Crystal  Case  Method  Remark  Result
F dopant at the O site of amorphous Ga-Zn-O with cation ratio Ga:Zn = 2:1  O position with first-shell Ga at 1.81, 1.88 Å and Zn at 1.99 Å in the undefected host, EF at the CB minimum, (1/2)F2 and (1/2)O2 as energy references  HSE06 (relaxed in HSE06)  a learned potential made the glass; not checked against measurements; one site in one model; includes a lasting rearrangement of the glass  formation energy (charge +1) 0.02 eV
N2_i molecule in a-In-Ga-Zn-O at an In:Ga:Zn atomic ratio of 2:1:2  at the edge of a void, where it stays intact as N2 at net charge 0, neither N attached to a metal, electron chemical potential at the CBM, N2 gas reservoir  DD-PBE0  a learned potential made the glass; not checked against measurements; without dispersion; one site in one model; includes a lasting rearrangement of the glass  formation energy (charge 0) 1.72 eV
interstitial H near the β-Ga2O3(010)/a-SiO2 interface  1.6 Å into the amorphous SiO2 from interface 2, bonded to 1 O at charge +1, bonded to 1 Ga at charge -1, Fermi level at the VBM of β-Ga2O3, against H2 molecules  HISS  one site in one model; its depth differs with its charge; not checked against measurements  formation energy (charge -1) 4.32 eV
Si in place of C close to the boundary between the SiO2 film and the 4H-SiC(11-20) substrate  0.5 Å into the 4H-SiC from interface 1, at a site bonded to 4 Si, Fermi level at the VBM of 4H-SiC, against Si and graphite  r2SCAN  one site in one model; includes a wider rearrangement of the stack; involves a charge that breaks a bond of the interface's own; not checked against measurements  formation energy (charge +1) 3.05 eV; formation energy (charge -1) 6.04 eV; formation energy (charge -2) 8.52 eV
SiH2I adsorbed on Si-terminated CoSi2(111) precovered with 2.7 Me-amd per nm²  1.49 nm² cell, Me-amd: N,N'-dimethylacetamidinate  r2SCAN+rVV10//rev-vdW-DF2  the same calculation in rev-vdW-DF2 missed its lab check on clean surfaces; an adsorbed state may be short-lived; the layer has a lower arrangement that the search missed  formation energy (against SiH4(g), HI(g) and H2(g)) -2.04 eV
Al on Hf's site near the interface of amorphous HfO2 on amorphous Al2O3  1.1 Å into the amorphous HfO2 from interface 2, at a site bonded to 6 O, Fermi level at the VBM of amorphous HfO2, against fcc Al and hcp Hf  HISS  one site in one model; a hybrid's energy for a metal is a doubtful reference; not checked against measurements  formation energy (charge 0) 4.01 eV; formation energy (charge -1) 5.53 eV
SiH2Cl adsorbate on the Si termination of Mo3Si(110) with an existing CO adlayer (3.0 CO nm⁻²)  cell cross-section 1.35 nm^2  r2SCAN+rVV10//rev-vdW-DF2  the same calculation in rev-vdW-DF2 missed its lab check on clean surfaces  formation energy (against SiH4(g), HCl(g) and H2(g)) -2.05 eV; change in adsorption energy from the clean surface (positive if weaker) -0.03 eV
near-interface V_As in a pseudomorphic In0.5Al0.5As/In0.5Ga0.5As(001) heterostructure  8.1 Å into the In0.5Al0.5As from interface 2, at a site bonded to 2 Al + 2 In, Fermi level at the VBM of In0.5Ga0.5As, against grey As  HSE06  one site in one model; includes a wider rearrangement of the stack; not checked against measurements  formation energy (charge -2) 5.40 eV
CH3CHI on acac-precovered Rh(111) (1.9 acac/nm²)  1.57 nm² cell, acac: acetylacetonate  r2SCAN+rVV10//rev-vdW-DF2  the same calculation in rev-vdW-DF2 missed its lab check on clean surfaces; the slab's lower magnetic state isn't used  formation energy (against CH4(g), HI(g) and H2(g)) 0.52 eV
oxygen interstitial (O_i) in amorphous In-Ga oxide with In:Ga = 3:1  site hosting a peroxo group at defect charge 0, each O bound to two In (2.09, 2.23 Å for one and 2.20, 2.22 Å for the other), Fermi level at the bottom of the conduction band, with respect to 1/2 O2  HSE06  a learned potential made the glass; not checked against measurements, and a related check on crystals missed; one site in one model  formation energy (charge -2) -0.15 eV
Sc(MeCp) adsorbed on Sc/Si-terminated ScSi(010) (axes c < a < b)  -  RPBE//rev-vdW-DF2  the same calculation in rev-vdW-DF2 missed its lab check  formation energy (against Sc(s), CH4(g) and H2(g)) 6.57 eV
CH2N(CH2)CH2 adsorbed on Al/Cu-terminated η2-CuAl(001) (axes b < c < a)  -  rev-vdW-DF2  this method missed its lab check  formation energy (against CH4(g), NH3(g) and H2(g)) 2.67 eV
atomic H adsorbed on Al-terminated RuAl(100) precovered with 1.9 chd per nm²  1.61 nm² cell, chd: 1,3-cyclohexadiene  optB88-vdW//rev-vdW-DF2  the same calculation in rev-vdW-DF2 missed its lab check on clean surfaces; the program warned about an electronic state  formation energy (against H2(g)) -0.19 eV
interstitial O near the interface of amorphous Hf0.5Zr0.5O2 on amorphous SiO2  1.2 Å into the amorphous Hf0.5Zr0.5O2 from interface 1, bonded to 3 Zr at charge +1, bonded to 3 Zr at charge -2, Fermi level at the VBM of amorphous Hf0.5Zr0.5O2, against O2 molecules  HSE06  one site in one model; includes a wider rearrangement of the stack; the defect moves or rebonds away from this site; not checked against measurements  formation energy (charge -1) 3.01 eV; formation energy (charge -2) 4.30 eV
C2 adsorbed on Al/Co-terminated CoAl(110) precovered with 14.3 Al per nm²  0.91 nm² cell  optB88-vdW//rev-vdW-DF2  the same calculation in rev-vdW-DF2 missed its lab check on clean surfaces; an adsorbed state may be short-lived  formation energy (against CH4(g) and H2(g)) 3.65 eV
interstitial O near the a-HfO2/a-In2O3 interface  2.9 Å into the amorphous In2O3 from interface 2, bonded to 1 Hf + 2 In at charge +1, bonded to 4 In at charge -2, Fermi level at the VBM of amorphous In2O3, against O2 molecules  r2SCAN  one site in one model; not checked against measurements  formation energy (charge +2) -0.50 eV
SiClN(CH3)2 adsorbate on the Si termination of HfSi(210) (axis convention b < c < a)  -  rev-vdW-DF2  this method missed its lab check  formation energy (against CH4(g), NH3(g), SiH4(g), HCl(g) and H2(g)) -0.86 eV
W_Si point defect near the Si4O5N2/Si(001) interface  1.4 Å into the amorphous Si4O5N2 from interface 2, at a site bonded to 1 N + 3 O, Fermi level at the VBM of Si, against bcc W and Si  HISS  one site in one model; a hybrid's energy for a metal is a doubtful reference; not checked against measurements  formation energy (charge +1) 4.77 eV; formation energy (charge 0) 5.63 eV
V_O near the Al2O3/GaAs(001) interface (As-terminated GaAs)  5.9 Å into the amorphous Al2O3 from interface 1, the upper As-terminated (001) face of GaAs against Al2O3, at a site bonded to 3 Al, Fermi level at the VBM of GaAs, against O2 molecules  HSE06  one site in one model; includes a wider rearrangement of the stack; not converged with the cell's size; a lower structure may be missing; not checked against measurements  formation energy (charge +2) 7.46 eV
interstitial H in amorphous InGaZnO4 of low density (5.53 g/cm³)  mean over 5 sites with 2 In around the hydroxyl's O, Fermi level at the conduction band minimum, against ½H2  HSE06  a learned potential made the glass; not checked against measurements  formation energy (charge +1) -0.68 eV
H interstitial close to the Si(001)/HfSiO4 interface  0.2 Å into the amorphous HfSiO4 from interface 1, the upper (001) face of Si against HfSiO4, bonded to 1 Hf + 1 Si at charge +1, bonded to 1 Si at charge -1, Fermi level at the VBM of Si, against H2 molecules  HISS  one site in one model; not checked against measurements  formation energy (charge -1) 1.76 eV
interstitial O near the a-HfO2/a-In3GaZn2O8 interface  5.9 Å deep in a-HfO2 from interface 1, 2 Hf + 1 O bonded in charge state +2, 3 Hf bonded in charge state -2, EF = VBM of amorphous In3GaZn2O8, O2-molecule chemical potential  HISS  one site in one model; includes a wider rearrangement of the stack; the defect moves or rebonds away from this site; not converged with the cell's size; its depth differs with its charge; not checked against measurements  formation energy (charge -2) 4.50 eV
N adatom on Ir(111) already carrying 7.8 CO species/nm²  cell cross-section 1.03 nm^2  rev-vdW-DF2  this method missed its lab check on clean surfaces  formation energy (against NH3(g) and H2(g)) 0.88 eV; change in adsorption energy from the clean surface (positive if weaker) 0.39 eV
F_i in a-In-Ga-Zn-O (In:Ga:Zn = 4:1:1)  site where it relaxes to a fluoride ion in the -1 charge state, F coordinated to two Zn (2.02, 2.14 Å) and one In (2.26 Å), Fermi level at the CBM, referenced to ½F2  r2SCAN  a learned potential made the glass; not checked against measurements; one site in one model; includes a lasting rearrangement of the glass  formation energy (charge -1) -3.16 eV